First-principles data

rhombohedral trifluoramine oxide [R3m, rhombohedral] by BSE on r²SCAN -> linear dichroism in F K-edge XAS 3.19 Mb, BSE core-exciton binding energy of the first F K-edge peak 7.5 eV
trigonal nitrogen trifluoride [P-3, trigonal] by BSE on r²SCAN -> linear dichroism in F K-edge XAS 3.18 Mb, BSE core-exciton binding energy of the first F K-edge peak 8.9 eV
cubic carbon tetrafluoride [I-43m, cubic] by BSE on r²SCAN -> linear dichroism in F K-edge XAS 0.00 Mb, BSE core-exciton binding energy of the first F K-edge peak 5.6 eV
monoclinic Na2Mg3F8 [C2/m, monoclinic] by BSE on r²SCAN -> linear dichroism in F K-edge XAS 0.70 Mb, BSE core-exciton binding energy of the first F K-edge peak 0.8 eV